DFT results

When a Si dangling bond (backed by three O) with added F near the interface of SiO2 on Si0.75Ge0.25(001) strained to Si (3.6 Å from interface 2 on the amorphous SiO₂ side) is calculated with HISS (remark: one site in one model; shallow levels aren't counted; a lower structure may be missing), the sole stable charge state within the Si₀.₇₅Ge₀.₂₅ band gap is 0.00 e.
We ran HISS on As on Si's site near the interface of pseudomorphic Si0.75Ge0.25 on Si(001) (2.0 Å deep on the Si side of interface 1, 4 Si bonds at the site) (remark: one site in one model; shallow levels aren't counted) and found that its sole stable charge state within the Si₀.₇₅Ge₀.₂₅ band gap is 1 e.